Computed values

Crystal; Space group; System; Method; Result
rock-salt lanthanum monotelluride; Fm3̄m, No. 225; -; r²SCAN; "density of states within about 0.4 eV of the Fermi level 0.654 states/eV per atom; shear modulus (Hill average) 23.39 GPa; Young's modulus (Hill average) 61.89 GPa; elastic constant C11 143.9 GPa; elastic constant C12 15.28 GPa; elastic constant C44 9.98 GPa"
orthorhombic Mg₃CdS₂Se₂; Cmm2, No. 35; neutral Se vacancy (VSe), 32-atom cell, chemical potentials of the pure elements; PET-MAD-S 1.6 (machine-learned potential); formation energy 3.93 eV
GeSiCSn; Pmm2; N substituting for C (next to 4 Sn), 1 in 8; r²SCAN; "lattice constant a 3.669 Å; lattice constant b 3.776 Å; lattice constant c 10.65 Å; mean distance from the doped site to its 4 nearest neighbours 2.233 Å; change in volume per atom 0.206 %"
monoclinic In₅GaSb₆(100) surface; C2, No. 5; 6.8 Å slab; r²SCAN; electron affinity 4.29 eV
tetragonal Ni₄Cu₃(100) surface; I4/mmm, No. 139; 4.9 Å slab; r²SCAN; work function 4.33 eV
MgBe2P2; P-3m1; (11-20) surface, 9.1 Å film; HSEsol; calculated smallest direct gap 1.772 eV
TiAgCuAl9; P4mm; neutral Al vacancy (next to 2 Ag, 8 Al and 2 Cu), 24-atom cell; PBEsol; density of states within about 0.4 eV of the Fermi level 0.424 states/eV per atom
tetragonal Rb₂NbCl₄Br₂; I4/mmm, No. 139; -; LDA+SOC; density of states within about 0.4 eV of the Fermi level 0.751 states/eV per atom